Computed values

| compound | space group | system | method | result | measured |
|---|---|---|---|---|---|
| orthorhombic LiInSeTe | I212121, No. 24 | +1.5% (001) biaxial strain | HSE06@PBE | calculated energy gap 2.12 eV | - |
| orthorhombic In2AlN3 | Cmc21, No. 36 | - | PBEsol | hole conductivity effective mass (directional harmonic mean) 0.286 mₑ | - |
| lead difluoride | - | 2D form | HSE06@PBE | calculated energy gap 4.77 eV | - |
| cubic indium(III) arsenide | F-43m, No. 216 | -2% (001) biaxial strain | PBE+D3 | softest optical mode frequency at q = 0 (negative if unstable) 209.9 1/cm | - |
| orthorhombic Ba4Co2Cr2O9 | Fmm2, No. 42 | - | PBE+U | ΔE_f -2.42 eV per atom | - |
| Sc2O3 | P-3m1 | - | PBEsol | bulk modulus B_0 182 GPa | Sc2O3 (Ia-3): bulk modulus 154 GPa |
| calcite-type aluminium orthoborate | R-3c, No. 167 | - | GW (G₀W₀@PBE) | calculated direct gap E_g,dir 8.722 eV | - |
| orthorhombic GeSi3 | Pmn21, No. 31 | -1.5% (010) biaxial strain | GFN1-xTB (tight binding) | energy difference ΔE with respect to the unstrained lattice 5.200 meV atom⁻¹; mean in-plane stress (negative in compression) -2.485 GPa | - |